Relaxed structures from a DFT study of interstitial Na near the interface of SiO2 on Si3N4

They can include metastable forms and reference structures, such as a clean host or a free molecule. Learned potentials proposed many of the starting structures, and made any amorphous part.

A periodic cell (H11N81NaO75Si97, charge +1), relaxed in HSE06:
265
Lattice="11.3 0 0 0 11.3 0 0.0291 0.0511 25.4063" pbc="T T T"
O 6.314 10.129 0.117
Si 6.881 8.611 0.226
Si 3.219 9.719 0.296
O 10.515 10.572 0.325
O 9.009 5.879 0.377
N 1.812 6.465 0.355
N 10.732 7.856 0.434
Si 9.668 2.229 0.666
O 5.011 5.919 0.794
N 4.206 8.364 0.809
O 11.101 2.942 0.949
N 1.689 9.253 0.884
Si 1.17 2.013 1.053
Si 6.138 4.794 1.057
N 3.785 11.138 1.077
N 8.328 3.078 1.255
Si 3.479 3.832 1.328
Si 5.514 10.893 1.253
Si 10.025 6.608 1.403
N 6.288 1.023 1.573
O 2.567 2.539 1.683
N 9.282 0.862 1.818
N 5.095 3.523 1.752
N 6.635 7.954 1.822
Si 10.639 11.114 1.878
Si 7.794 1.584 2.04
N 11.222 5.512 2.014
Si 1.545 6.134 1.974
N 0.691 0.875 2.212
N 2.733 4.962 2.349
N 7.111 5.26 2.439
Si 5.049 8.42 2.362
Si 1.318 9.189 2.577
Si 5.525 2.108 2.664
Si 8.094 3.877 2.746
N 5.227 10.06 2.782
Si 7.408 6.928 2.939
N 9.153 7.094 2.896
H 10.285 9.047 2.946
N 10.997 9.763 2.857
Si 3.768 11.009 2.87
N 1.502 7.538 3.098
N 7.077 2.553 3.373
Si 10.996 4.619 3.461
H 3.469 7.184 3.531
N 2.4 10.179 3.511
N 4.325 1.259 3.614
N 9.504 3.848 3.731
N 4.414 7.498 3.688
Si 0.714 1.685 3.82
N 0.887 3.419 3.752
Si 2.383 4.237 3.849
H 9.732 1.845 4.073
Na 5.756 4.466 4.298
N 10.472 1.272 4.44
Si 9.637 6.705 4.533
N 6.803 7.344 4.572
N 2.391 5.65 4.748
N 11.145 5.993 4.651
Si 1.327 6.912 4.744
N 1.974 1.144 4.888
N 3.495 3.539 4.967
Si 3.535 1.856 5.091
N 8.398 5.529 5.106
Si 1.899 10.716 5.097
H 7.476 2.363 5.186
Si 5.222 7.274 5.178
Si 9.038 4.007 5.454
N 0.333 10.409 5.666
Si 10.285 0.297 5.775
N 9.245 7.761 5.844
N 8.066 2.697 5.95
Si 7.772 6.838 5.929
Si 3.279 4.999 5.989
N 4.853 5.684 6.031
N 1.858 7.688 6.223
N 3.068 10.14 6.24
N 8.919 10.67 6.264
H 10.821 5.025 6.386
H 5.548 10.678 6.404
N 5.056 8.298 6.573
N 4.18 1.536 6.666
N 10.156 4.315 6.662
Si 3.34 8.531 6.823
Si 9.29 9.077 6.893
Si 4.279 11.131 6.967
N 10.728 0.844 7.308
N 2.272 5.164 7.388
N 6.988 6.557 7.402
Si 0.353 10.633 7.377
Si 7.468 2.479 7.55
Si 5.784 5.28 7.464
N 6.056 3.547 7.617
N 7.692 9.158 7.732
Si 7.982 10.894 7.745
Si 1.824 6.79 7.762
N 6.792 0.867 7.902
Si 6.327 8.143 7.873
N 10.756 9.274 7.938
N 1.629 0.206 8.133
Si 4.67 2.545 8.082
N 0.579 3.153 8.263
Si 10.247 3.793 8.253
N 3.167 7.683 8.335
Si 0.525 1.488 8.409
N 8.922 2.71 8.5
Si 1.946 4.054 8.646
N 4.211 10.847 8.688
N 3.262 3.083 8.873
N 4.896 5.539 8.868
N 0.576 6.947 8.944
Si 5.661 0.369 9.23
N 8.872 11.161 9.183
Si 0.232 8.604 9.302
Si 2.585 10.971 9.431
Si 4.296 7.017 9.462
N 5.616 8.146 9.471
Si 9.404 1.455 9.585
N 10.215 4.857 9.592
H 5.251 4.971 9.628
N 5.096 1.863 9.692
N 1.686 9.547 9.855
N 11.085 1.261 9.964
H 9.375 4.819 10.149
N 1.704 4.829 10.168
Si 0.24 5.738 10.213
N 6.465 10.647 10.286
Si 3.564 2.296 10.414
N 2.406 0.995 10.655
Si 8.048 11.178 10.678
N 10.902 8.683 10.889
Si 5.868 9.143 10.854
N 8.437 1.575 10.975
N 3.859 6.49 11.041
H 8.798 7.043 11.034
Si 0.645 0.857 11.373
Si 2.923 5.019 11.359
Si 1.174 9.209 11.461
N 3.67 3.475 11.704
N 11.164 6.255 11.84
Si 9.968 7.541 11.77
O 7.057 8.748 11.915
N 4.473 9.17 11.912
N 8.708 10.759 12.226
Si 3.764 7.637 12.325
N 0.957 10.676 12.265
N 2.036 8.011 12.391
Si 9.083 1.171 12.489
N 10.788 1.592 12.587
O 2.226 5.415 12.78
O 5.597 4.741 12.931
Si 1.15 6.617 12.936
Si 7.447 9.936 13.003
N 6.096 11.059 13.024
Si 4.529 3.532 13.256
N 9.607 8.168 13.318
Si 4.62 10.241 13.317
H 10.184 8.974 13.529
O 3.272 11.122 13.507
O 5.412 2.237 13.578
O 8.041 1.64 13.663
N 4.655 7.054 13.752
Si 1.712 10.745 13.791
Si 6.512 1.143 13.95
Si 6.009 5.963 13.913
O 7.453 6.755 13.884
Si 0.116 1.88 14.132
O 1.18 3.083 14.196
O 0.838 6.889 14.511
Si 8.41 7.938 14.521
O 0.932 0.566 14.61
O 3.595 3.728 14.606
N 7.574 9.442 14.648
O 1.526 9.424 14.666
N 4.856 9.546 14.895
O 10.248 2.141 15.192
Si 4.522 7.919 15.246
O 6.2 5.161 15.317
Si 2.242 3.286 15.419
O 6.397 0.53 15.46
Si 1.536 8.025 15.457
Si 6.292 10.192 15.629
O 3.054 7.631 15.828
O 9.116 7.755 15.957
O 2.423 1.872 16.243
O 5.639 7.397 16.325
O 1.531 4.363 16.452
Si 6.336 5.966 16.709
Si 10.244 1.977 16.793
O 10.51 5.796 16.834
O 0.825 8.246 16.878
O 8.759 1.529 17.168
Si 9.303 6.786 17.234
O 6.165 9.964 17.238
O 0.094 0.962 17.268
O 7.827 6.096 17.33
Si 1.699 0.895 17.373
Si 0.212 4.659 17.392
O 10.576 3.362 17.512
O 1.975 10.574 17.487
O 5.479 5.121 17.742
Si 1.226 9.252 18.098
O 4.697 2.785 18.377
Si 7.982 1.779 18.55
O 7.288 3.241 18.586
Si 5.844 10.764 18.617
O 6.848 0.691 18.719
O 2.277 1.568 18.731
Si 5.815 3.902 18.729
O 9.661 7.509 18.653
O 11.103 9.693 18.74
O 4.391 0.155 18.76
O 0.596 5.07 18.892
Si 3.841 1.635 19.129
O 2.104 8.395 19.188
Si 9.983 8.839 19.54
O 9.055 1.495 19.717
O 8.569 9.573 19.778
O 6.042 9.826 19.932
O 5.752 4.614 20.172
O 3.85 6.561 20.209
Si 0.746 4.957 20.49
Si 2.513 7.46 20.465
O 3.934 2.099 20.673
O 1.844 3.797 20.734
O 1.325 6.426 20.911
Si 7.375 9.835 20.853
Si 4.849 5.602 21.071
O 10.606 8.734 21.051
Si 8.97 0.979 21.244
O 10.664 4.535 21.288
Si 3.147 3.233 21.503
O 7.67 11.313 21.502
O 10.239 0.052 21.619
O 2.877 8.441 21.717
O 8.97 2.393 22.043
O 4.001 4.536 21.957
O 5.806 6.512 21.981
O 7.275 8.7 22.01
Si 10.836 9.945 22.13
Si 10.053 3.538 22.448
O 1.113 10.248 22.374
O 2.68 2.456 22.819
Si 6.822 7.388 22.861
O 11.293 2.672 22.998
Si 2.186 9.192 22.954
O 8.105 6.479 23.284
O 10.132 9.443 23.497
Si 1.417 2.927 23.67
O 9.346 4.314 23.694
O 1.459 4.604 23.766
O 1.283 8.132 23.797
O 3.683 6.537 24.012
O 3.217 9.812 24.059
Si 8.352 5.352 24.426
N 6.126 7.765 24.389
Si 2.549 5.494 24.581
H 9.586 1.787 24.705
O 1.514 1.876 24.906
O 6.938 4.75 25.016
Si 4.715 7.16 25.127
Si 9.971 9.255 25.081
O 3.376 4.235 25.191
Si 1.087 7.978 25.383
O 8.458 8.871 25.379

A periodic cell (H11N81NaO75Si97, net moment 1 μB), relaxed in HSE06:
265
Lattice="11.3 0 0 0 11.3 0 0.0291 0.0511 25.4063" pbc="T T T"
O 6.318 10.089 0.107
Si 6.89 8.575 0.225
Si 3.229 9.678 0.306
O 10.535 10.539 0.323
O 9.012 5.866 0.376
N 1.808 6.434 0.355
N 10.735 7.827 0.432
Si 9.682 2.195 0.667
O 5.024 5.879 0.784
N 4.216 8.32 0.801
O 11.117 2.91 0.929
N 1.702 9.21 0.9
Si 1.187 1.984 1.048
Si 6.151 4.757 1.066
N 3.798 11.094 1.077
N 8.348 3.047 1.258
Si 3.488 3.815 1.346
Si 5.529 10.854 1.253
Si 10.03 6.583 1.413
N 6.307 0.986 1.559
O 2.579 2.515 1.676
N 5.107 3.483 1.738
N 9.296 0.825 1.808
N 6.649 7.907 1.809
Si 10.661 11.081 1.882
Si 7.808 1.549 2.039
N 11.222 5.483 2.015
Si 1.545 6.104 1.981
N 0.707 0.846 2.2
N 2.741 4.954 2.356
N 7.123 5.227 2.446
Si 5.061 8.369 2.357
Si 1.337 9.134 2.601
Si 5.533 2.068 2.657
Si 8.108 3.844 2.752
N 5.246 10.006 2.77
N 9.165 7.078 2.898
N 11.017 9.726 2.857
Si 3.787 10.952 2.872
Si 7.42 6.9 2.953
H 10.296 9.024 2.97
N 1.527 7.482 3.119
N 7.09 2.512 3.366
Si 11.012 4.599 3.477
H 3.518 7.052 3.505
N 2.415 10.135 3.52
N 4.355 1.181 3.59
N 0.907 3.404 3.745
N 9.511 3.834 3.743
N 4.426 7.452 3.673
Si 0.731 1.673 3.809
Si 2.422 4.225 3.867
H 9.765 1.893 4.095
N 10.481 1.262 4.418
Na 5.814 4.386 4.377
Si 9.662 6.701 4.542
N 6.813 7.356 4.566
N 11.164 5.97 4.654
N 3.598 3.48 4.824
Si 1.384 6.838 4.783
N 1.989 1.122 4.857
N 2.432 5.562 4.857
Si 3.56 1.822 5.038
N 8.406 5.54 5.099
Si 1.902 10.703 5.099
H 7.511 2.33 5.192
Si 5.224 7.238 5.177
Si 9.037 4.017 5.465
N 0.331 10.425 5.668
Si 10.285 0.313 5.771
N 9.261 7.771 5.842
Si 7.78 6.853 5.926
N 8.086 2.693 5.953
N 4.887 5.681 6.009
Si 3.367 4.812 6.114
N 1.85 7.702 6.221
N 3.061 10.146 6.254
N 8.92 10.686 6.262
H 10.815 5.041 6.413
H 5.532 10.671 6.429
N 4.167 1.543 6.631
N 5.051 8.292 6.56
N 10.131 4.347 6.686
Si 3.338 8.53 6.816
Si 9.292 9.093 6.889
Si 4.267 11.155 6.976
N 10.723 0.869 7.303
N 2.204 5.201 7.43
Si 5.792 5.29 7.446
N 7 6.582 7.401
Si 0.353 10.661 7.377
Si 7.459 2.494 7.556
N 6.103 3.582 7.617
N 7.691 9.176 7.727
Si 7.976 10.912 7.743
Si 1.804 6.812 7.768
N 6.796 0.881 7.884
Si 6.322 8.158 7.857
N 10.751 9.306 7.944
Si 4.552 2.727 7.955
N 1.618 0.239 8.141
N 0.525 3.183 8.3
Si 10.212 3.825 8.277
N 3.152 7.71 8.34
Si 0.51 1.518 8.413
N 8.912 2.724 8.515
Si 1.886 4.099 8.675
N 4.198 10.89 8.697
N 3.164 3.09 8.902
N 4.911 5.566 8.864
N 0.56 6.993 8.968
Si 5.638 0.463 9.203
N 8.858 11.179 9.191
Si 0.223 8.643 9.31
Si 4.29 7.036 9.449
Si 2.583 11.005 9.435
N 5.604 8.18 9.46
Si 9.398 1.471 9.589
N 5.072 1.96 9.626
N 10.176 4.909 9.604
H 5.272 4.999 9.622
N 1.677 9.583 9.866
N 11.076 1.267 9.972
N 1.651 4.855 10.211
H 9.329 4.889 10.15
Si 0.209 5.783 10.224
N 6.421 10.721 10.286
Si 3.558 2.322 10.396
N 2.407 1.005 10.68
Si 8.016 11.215 10.673
Si 5.841 9.199 10.826
N 10.89 8.727 10.9
N 8.428 1.606 10.979
N 3.841 6.512 11.035
H 8.782 7.092 11.042
Si 0.651 0.875 11.37
Si 2.897 5.041 11.363
Si 1.166 9.24 11.467
N 3.65 3.498 11.71
Si 9.956 7.587 11.774
N 11.139 6.295 11.858
O 7.029 8.791 11.895
N 4.454 9.2 11.911
N 8.685 10.786 12.223
Si 3.752 7.661 12.313
N 0.943 10.698 12.284
N 2.026 8.042 12.403
Si 9.072 1.191 12.486
N 10.777 1.609 12.593
O 2.217 5.45 12.795
O 5.594 4.763 12.926
Si 1.135 6.647 12.939
Si 7.424 9.963 12.992
N 6.075 11.085 13.037
Si 4.517 3.557 13.243
N 9.595 8.213 13.323
Si 4.601 10.264 13.315
H 10.149 9.04 13.517
O 3.258 11.147 13.532
O 5.404 2.269 13.59
O 8.032 1.659 13.671
N 4.651 7.078 13.746
Si 1.698 10.767 13.802
Si 6.004 5.988 13.899
O 7.448 6.783 13.876
Si 6.5 1.169 13.954
Si 0.105 1.896 14.131
O 1.174 3.096 14.198
O 0.82 6.913 14.518
Si 8.399 7.969 14.515
O 0.916 0.585 14.628
O 3.589 3.752 14.609
N 7.558 9.466 14.642
O 1.514 9.451 14.689
N 4.841 9.565 14.899
O 10.243 2.168 15.2
Si 4.514 7.936 15.239
O 6.204 5.185 15.305
Si 2.239 3.301 15.413
O 6.384 0.554 15.469
Si 1.528 8.043 15.457
Si 6.279 10.215 15.621
O 3.046 7.643 15.825
O 9.1 7.773 15.956
O 2.425 1.888 16.243
O 5.622 7.409 16.33
O 1.519 4.369 16.455
Si 6.329 5.981 16.7
Si 10.241 1.989 16.796
O 10.496 5.803 16.83
O 0.824 8.252 16.887
O 8.763 1.521 17.175
Si 9.292 6.799 17.226
O 6.168 9.975 17.234
O 0.096 0.979 17.275
O 7.817 6.112 17.332
Si 1.7 0.906 17.367
Si 0.199 4.667 17.391
O 10.561 3.373 17.525
O 1.972 10.584 17.489
O 5.481 5.116 17.727
Si 1.227 9.26 18.102
O 4.706 2.778 18.362
Si 7.986 1.775 18.555
O 7.295 3.24 18.584
O 9.66 7.517 18.647
Si 5.849 10.762 18.617
O 6.847 0.693 18.731
O 2.284 1.572 18.727
Si 5.82 3.899 18.715
O 11.104 9.701 18.746
O 4.393 0.15 18.76
O 0.585 5.079 18.892
Si 3.848 1.634 19.12
O 2.104 8.401 19.194
Si 9.986 8.84 19.539
O 9.057 1.487 19.723
O 8.572 9.575 19.779
O 6.046 9.822 19.93
O 5.75 4.611 20.157
O 3.849 6.558 20.201
Si 0.748 4.953 20.488
Si 2.513 7.458 20.466
O 3.945 2.102 20.662
O 1.851 3.795 20.716
O 1.326 6.422 20.909
Si 7.378 9.825 20.856
O 10.607 8.723 21.048
Si 4.85 5.597 21.061
Si 8.975 0.967 21.25
O 10.671 4.522 21.289
Si 3.149 3.229 21.494
O 7.672 11.303 21.508
O 10.242 11.336 21.62
O 2.88 8.429 21.722
O 4.005 4.53 21.946
O 8.978 2.381 22.047
O 5.813 6.505 21.963
O 7.283 8.682 22.005
Si 10.84 9.928 22.135
O 1.117 10.229 22.375
Si 10.066 3.523 22.454
O 2.685 2.442 22.802
Si 6.831 7.366 22.859
O 11.307 2.652 22.989
Si 2.187 9.172 22.965
O 8.109 6.447 23.273
O 10.136 9.423 23.496
Si 1.43 2.905 23.67
O 9.363 4.3 23.697
O 1.47 4.582 23.756
O 1.282 8.113 23.802
O 3.687 6.503 24.01
O 3.22 9.788 24.064
Si 8.359 5.331 24.432
N 6.133 7.732 24.381
Si 2.551 5.468 24.591
H 9.59 1.762 24.703
O 1.533 1.848 24.895
O 6.952 4.718 25.017
Si 4.725 7.121 25.124
Si 9.979 9.228 25.085
O 3.369 4.209 25.203
Si 1.091 7.95 25.392
O 8.463 8.847 25.36

A periodic cell (H11N81NaO75Si97, charge -1), relaxed in HSE06:
265
Lattice="11.3 0 0 0 11.3 0 0.0291 0.0511 25.4063" pbc="T T T"
O 6.309 10.053 0.087
Si 6.886 8.542 0.216
N 1.786 6.414 0.339
Si 3.228 9.639 0.299
O 10.536 10.518 0.311
O 9.001 5.864 0.375
N 10.723 7.811 0.428
Si 9.681 2.172 0.657
O 5.025 5.846 0.763
N 4.212 8.279 0.785
O 11.117 2.892 0.901
N 1.701 9.181 0.902
Si 1.187 1.966 1.032
Si 6.154 4.729 1.059
N 3.799 11.051 1.059
Si 5.531 10.823 1.238
N 8.351 3.026 1.252
Si 3.487 3.805 1.337
Si 10.021 6.572 1.422
N 6.313 0.958 1.526
O 2.575 2.502 1.653
N 5.11 3.45 1.691
N 9.296 0.8 1.79
N 6.652 7.866 1.792
Si 10.664 11.059 1.872
Si 7.807 1.522 2.025
N 11.21 5.467 2.011
Si 1.533 6.087 1.971
N 0.702 0.827 2.178
N 2.734 4.952 2.333
Si 5.061 8.324 2.34
N 7.12 5.198 2.448
Si 5.527 2.041 2.624
Si 1.342 9.101 2.612
N 5.252 9.959 2.745
Si 8.105 3.815 2.751
N 11.02 9.704 2.847
N 9.163 7.062 2.907
Si 3.788 10.894 2.851
Si 7.42 6.875 2.957
H 10.293 9.013 2.989
N 1.536 7.448 3.121
N 7.084 2.478 3.348
N 4.365 1.11 3.516
Si 11.006 4.591 3.484
H 3.555 6.953 3.483
N 2.42 10.1 3.529
N 0.902 3.392 3.718
N 9.498 3.83 3.749
N 4.429 7.42 3.661
Si 0.714 1.663 3.787
Si 2.437 4.202 3.841
H 9.754 1.896 4.092
N 10.465 1.252 4.399
Na 5.876 4.329 4.452
N 3.685 3.436 4.625
Si 9.674 6.709 4.566
N 6.816 7.342 4.559
N 11.171 5.966 4.652
N 1.983 1.11 4.802
Si 1.412 6.798 4.796
Si 3.559 1.8 4.904
N 2.422 5.488 4.893
N 8.436 5.548 5.145
Si 1.908 10.702 5.11
H 7.489 2.332 5.223
Si 5.224 7.221 5.174
Si 9.043 4.007 5.481
N 0.326 10.442 5.67
Si 10.27 0.336 5.781
N 9.257 7.809 5.839
Si 7.786 6.873 5.932
N 8.055 2.712 5.978
N 4.895 5.685 5.994
Si 3.4 4.745 6.157
N 1.876 7.69 6.214
N 3.08 10.179 6.277
N 8.889 10.733 6.281
H 10.925 4.922 6.359
N 4.164 1.558 6.494
N 5.055 8.297 6.543
H 5.537 10.682 6.528
N 10.215 4.261 6.646
Si 3.348 8.549 6.814
Si 9.27 9.138 6.899
Si 4.274 11.225 7.024
N 10.732 0.901 7.295
Si 5.797 5.324 7.449
N 7.005 6.609 7.407
Si 0.346 10.681 7.379
Si 4.329 3.026 7.475
N 2.233 5.207 7.482
Si 7.416 2.523 7.597
N 6.052 3.598 7.604
N 7.673 9.205 7.726
Si 1.827 6.812 7.782
Si 7.917 10.954 7.781
Si 6.313 8.182 7.856
N 10.748 9.324 7.946
N 6.749 0.949 7.988
N 1.609 0.246 8.146
N 0.608 3.176 8.32
Si 10.276 3.807 8.263
N 3.161 7.741 8.344
Si 0.513 1.52 8.433
N 8.914 2.765 8.516
Si 2.007 4.049 8.719
N 4.175 11.07 8.751
N 3.349 3.026 8.922
N 4.907 5.588 8.858
N 0.59 7.02 8.982
N 8.877 11.199 9.176
Si 0.237 8.669 9.311
Si 5.608 0.571 9.409
Si 4.284 7.046 9.458
N 5.597 8.181 9.457
Si 2.564 11.081 9.473
Si 9.378 1.499 9.585
H 5.162 4.922 9.576
N 10.229 4.907 9.572
N 1.68 9.622 9.88
N 11.047 1.289 9.974
H 9.349 4.953 10.062
N 1.691 4.84 10.227
Si 0.253 5.782 10.206
N 6.493 10.637 10.231
N 5.212 1.772 10.421
Si 3.668 2.3 10.508
N 2.335 1.078 10.695
Si 8.037 11.201 10.662
Si 5.864 9.187 10.825
N 10.888 8.749 10.896
N 8.42 1.599 10.978
N 3.831 6.531 11.047
H 8.793 7.095 11.015
Si 0.638 0.921 11.367
Si 2.893 5.058 11.414
Si 1.155 9.28 11.471
N 3.598 3.537 11.789
N 11.155 6.309 11.837
Si 9.964 7.592 11.751
O 7.024 8.77 11.929
N 4.463 9.214 11.905
N 8.695 10.786 12.228
Si 3.746 7.687 12.313
N 0.909 10.73 12.291
N 2.021 8.086 12.42
Si 9.063 1.202 12.48
N 10.762 1.648 12.597
O 2.211 5.505 12.833
O 5.607 4.768 12.945
Si 1.123 6.691 12.94
Si 7.422 9.974 12.986
N 6.08 11.097 13.041
Si 4.515 3.572 13.268
N 9.604 8.208 13.308
Si 4.601 10.284 13.299
H 10.129 9.06 13.473
O 3.247 11.148 13.527
O 8.03 1.673 13.67
O 5.389 2.294 13.685
N 4.654 7.095 13.75
Si 1.682 10.795 13.794
Si 6.003 6.001 13.902
O 7.455 6.782 13.886
Si 6.497 1.186 13.951
Si 0.098 1.933 14.127
O 1.161 3.138 14.215
O 0.788 6.952 14.519
Si 8.408 7.976 14.5
O 0.923 0.63 14.625
O 3.587 3.795 14.646
N 7.568 9.471 14.639
O 1.475 9.496 14.709
N 4.843 9.585 14.894
O 10.243 2.195 15.211
Si 4.505 7.959 15.233
O 6.196 5.212 15.32
Si 2.235 3.33 15.421
Si 1.508 8.076 15.448
O 6.406 0.559 15.47
Si 6.289 10.224 15.605
O 3.028 7.679 15.808
O 9.106 7.777 15.947
O 2.419 1.911 16.253
O 5.589 7.43 16.351
O 1.51 4.386 16.478
Si 6.309 6.009 16.708
Si 10.243 1.994 16.799
O 10.469 5.793 16.835
O 0.816 8.259 16.892
O 8.767 1.518 17.181
Si 9.28 6.811 17.22
O 6.181 9.98 17.226
O 0.094 0.977 17.276
O 7.796 6.148 17.347
Si 1.698 0.914 17.359
Si 0.185 4.672 17.4
O 1.973 10.59 17.492
O 10.562 3.368 17.552
O 5.475 5.129 17.738
Si 1.226 9.267 18.1
O 4.708 2.776 18.349
Si 7.985 1.776 18.554
O 7.295 3.242 18.577
O 9.662 7.527 18.64
Si 5.853 10.761 18.605
O 6.844 0.697 18.74
O 2.283 1.569 18.727
Si 5.818 3.9 18.705
O 4.396 0.148 18.751
O 11.107 9.714 18.753
O 0.565 5.099 18.9
Si 3.85 1.632 19.107
O 2.098 8.4 19.194
Si 9.986 8.846 19.533
O 9.05 1.489 19.729
O 8.573 9.582 19.776
O 6.046 9.82 19.922
O 5.743 4.595 20.156
O 3.843 6.55 20.193
Si 0.74 4.952 20.49
Si 2.508 7.453 20.462
O 3.948 2.103 20.649
O 1.845 3.791 20.703
O 1.325 6.417 20.918
Si 7.375 9.82 20.851
O 10.603 8.718 21.043
Si 4.844 5.588 21.052
Si 8.968 0.962 21.253
O 10.667 4.515 21.293
Si 3.143 3.223 21.481
O 7.667 11.295 21.511
O 10.236 11.33 21.62
O 2.876 8.42 21.718
O 3.995 4.525 21.938
O 5.814 6.495 21.946
O 7.282 8.668 21.993
O 8.97 2.375 22.053
Si 10.835 9.92 22.133
O 1.112 10.22 22.37
Si 10.065 3.512 22.457
O 2.68 2.427 22.783
Si 6.833 7.349 22.847
O 11.306 2.631 22.975
Si 2.177 9.157 22.962
O 8.111 6.428 23.258
O 10.128 9.409 23.488
Si 1.427 2.887 23.66
O 9.373 4.293 23.701
O 1.46 4.564 23.736
O 1.265 8.104 23.795
O 3.675 6.482 23.996
O 3.215 9.762 24.057
Si 8.361 5.321 24.431
N 6.13 7.703 24.366
Si 2.536 5.45 24.581
H 9.579 1.745 24.691
O 1.533 1.824 24.877
O 6.958 4.699 25.007
Si 4.722 7.088 25.108
Si 9.973 9.209 25.078
O 3.351 4.191 25.189
O 8.455 8.828 25.338
Si 1.078 7.934 25.388
